A (100)-oriented surface of NiPt4Co3 (I4/mmm, tetragonal) (5.7-Å-thick slab) was studied in r²SCAN, where its density of electronic states g(E) within roughly 0.2 eV on either side of the Fermi level equals 0.795 states/eV per atom, its spin polarisation of the electronic states near the Fermi level equals -62.74 % and its largest single-site spin moment (m_max) equals 2.282 Bohr magnetons.
Neutral antisite Ir on the Al sublattice (Ir_Al) in AlIrNbLi (F-43m, cubic) (32-atom supercell, elemental reference states) was studied in GGA-PBEsol, where its defect formation enthalpy ΔH_f equals 3.5 eV.